Calculated properties

With B2GP-PLYP-D3(BJ)//ωB97X-D3(BJ), we obtain for gaseous In(allyl)Me2 (name: (allyl)dimethylindium) (remark: not checked against measurements) an EA_ad of 0.45 eV and a first VDE of the corresponding monoanion of 1.12 eV.

Calculations on the gas-phase ion-pair formation e⁻ + TiCl3(OEt) → TiCl2(OEt)⁺ + Cl⁻ + e⁻ with CCSD(T)//ωB97X-D3(BJ) (remark: not checked against measurements; some of this molecule's thresholds have a large triples correction) yield a reaction threshold energy from thermochemistry at 0 K of 8.54 eV.

Calculations on wurtzite ZnS containing 4.17 at.% magnesium relative to total cations (stress-free, one quasi-random Zn46Mg2S48 cell, uniform polarization reversal through the layered hexagonal structure) with DFT-PBEsol yield a Ps along c (ΔP/2) of 64.0 μC cm⁻².

Calculations on SiH3 adsorbed on Si-terminated CoSi2(111) precovered with 0.7 iPr-dad per nm² (1.49 nm² cell, iPr-dad: 1,4-diisopropyl-1,4-diazabutadiene) with rev-vdW-DF2 yield a shortest Si–Co bond length between adsorbate and surface of 2.36 Å, a shortest adsorbate-surface Si-Si bond length of 2.87 Å and an intramolecular Si–H bond length of the adsorbed species of 1.51 Å.